* VPtGa in F-43m: r2SCAN (remark: without LO-TO splitting) ω_max(Γ) 229 cm^-1
* In2Ga2Se3Te in Cm, +2% biaxial strain in the (100) plane, other dimensions held: r²SCAN+D3(BJ) (remark: without LO-TO splitting) ω_max(Γ) 276 cm^-1
* Bi2S2Se in Immm, #71: PET-OMAD-S (machine-learned potential) (remark: without LO-TO splitting) ω_max(Γ) 212 cm^-1
* InTaV in Imma, #74: HSE06 (remark: without LO-TO splitting) ω_max(Γ) 384 cm^-1
* GaN2Ti in R3m, #160: r2SCAN (remark: without LO-TO splitting) ω_max(Γ) 690 cm^-1
* SSeSn4Te2 in R-3m, #166, under 1.5 GPa pressure: r2SCAN (remark: without LO-TO splitting) ω_max(Γ) 193 cm^-1
* β-AuSe in C2/m: rVV10 (remark: without LO-TO splitting) ω_max(Γ) 207 cm^-1
* beta-Bi2O11Ti4, uniaxial strain ε = -1% along [010]: HSE06 (remark: without LO-TO splitting) ω_max(Γ) 918 cm^-1